- BaSr2ZnTe4 [P2/m, #10]: MN15 calculated E_g 2.3 eV
- InBN2 [P-4m2, #115], +1.5% biaxial strain parallel to (110): r2SCAN meta-GGA energy relative to the unstrained structure 4.856 meV atom⁻¹, mean in-plane stress σ_∥ (positive = tensile) 5.320 GPa
- Ag2ZnSiTe4 [I-42m, #121]: DFT (PBEsol) bulk modulus 50 GPa
- ordered Mg1.5Zn0.5GeO4 [R-3m, #166]: rigid-ion Morse (force field) volume per atom 10 Å3/atom